With rev-vdW-DF2, we obtain for the band of the bend of OH bonded to Si (mixed with the Si-O stretch of OH bonded to Si; the lower in wavenumber of 2 such; one mode per cell) at the reacting site before the step O-SiHCl2* + H2O → O-SiHCl(OH)* + HCl (earlier: SiHCl3 binds at O-H and loses Cl as HCl) on amorphous SiO2 with 4.1 OH/nm² (1.5 nm² cell) (remark: such values missed their lab check in r2SCAN+rVV10; one small patch, and a learned potential made the glass) a vibrational frequency in the harmonic approximation of 974 1/cm.